* Co4GeN (space group C2/c): DFT (r2SCAN) 2p orbital population per N atom (occupied states) 4.2, EF-referenced center of mass of the occupied N 2p partial DOS -7.43 eV
* monoclinic Ni3NbP4O16 (space group Pm, no. 6): r²SCAN+U 3d orbital population per Ni atom (occupied states) 8.1, EF-referenced center of mass of the occupied Ni 3d partial DOS -3.02 eV, 4d orbital population per Nb atom (occupied states) 2.5, EF-referenced center of mass of the occupied Nb 4d partial DOS -5.81 eV, 3p orbital population per P atom (occupied states) 1.0, EF-referenced center of mass of the occupied P 3p partial DOS -5.83 eV